DFT results

Ca38Mn7Bi15N15 (P4/mmm) was studied in r2SCAN+rVV10, where its shear modulus of elasticity equals 51.9 GPa and its modulus of elasticity in tension equals 122 GPa.
tetragonal Mo2NiB2 was studied in r2SCAN, where its shear modulus of elasticity equals 162.2 GPa and its modulus of elasticity in tension equals 415 GPa.
Within r2SCAN, LuVO3 perovskite is found to have a shear modulus of elasticity of 95 GPa and a modulus of elasticity in tension of 246 GPa.
Within r2SCAN, Li13Ti15C135 (Cmmm) is found to have a shear modulus of elasticity of 104 GPa and a modulus of elasticity in tension of 250 GPa.